First-principles data

Compound & Space group & Theory & Result \\
\hline
SnInMg$_2$La & I4mm, No. 107 & r²SCAN & mean Bader atomic volume of lanthanum 27.1 Å^3; mean Bader atomic volume of magnesium 8.2 Å^3; mean Bader atomic volume of indium 44.4 Å^3; mean Bader atomic volume of tin 45.2 Å^3 \\
Cr$_5$AlSe$_8$ & F-43m, No. 216 & r²SCAN & mean Bader atomic volume of aluminum 6.9 Å^3; mean Bader atomic volume of chromium 11.9 Å^3; mean Bader atomic volume of selenium 28.9 Å^3 \\